{"formula": "PbCdMg2", "sg": "Pmm2, no. 25", "case": "-2% equibiaxial strain in (100)", "xc": "GGA-PBE", "remark": "doubtful", "energy relative to the unstrained structure [meV per atom]": 4.533}
{"formula": "SiPCl", "sg": "P1, no. 1", "case": "+0.8% strain applied along the [001] axis", "xc": "HSE06@PBE", "calculated energy gap [eV]": 1.3}
{"formula": "GeSi3O8", "sg": "Cmmm", "case": "-2.25% uniaxial strain along [010]", "xc": "HSE06+D3(BJ)", "calculated energy gap [eV]": 5.8}
{"formula": "PdNiSi2", "sg": "P21, no. 4", "xc": "LAK", "electronic DOS in a window of about ±0.2 eV centered on the Fermi energy [states/eV per atom]": 0.265}
{"formula": "Ti3Hf4N7", "sg": "C2/m, no. 12", "case": "+1% strain applied along the [010] axis", "xc": "r2SCAN meta-GGA", "average volume per atom [Å3/atom]": 11}
{"formula": "MnGeN2", "sg": "P3m1, no. 156", "case": "-2% equibiaxial strain in (0001)", "xc": "GGA-PBE", "remark": "not the ground state", "average band velocity magnitude at E_F [10⁵ m/s]": 2.635, "avg. in-plane stress (+ = tension) [GPa]": -5.338}
{"formula": "Au2P3", "sg": "C2/m", "xc": "SevenNet-0 (machine-learned potential)", "heat of formation [eV per atom]": -0.1, "expt.": "formation enthalpy -23.3 kcal/mol, or -0.202 eV/atom (298 K)"}
{"formula": "zinc blende AlP", "sg": "F-43m, no. 216", "xc": "GGA-PBE", "VRH shear modulus G [GPa]": 46.81, "Young's modulus (Voigt–Reuss–Hill average) [GPa]": 118.1, "c11 [GPa]": 125.4, "c12 [GPa]": 61.31, "c44 [GPa]": 60.32}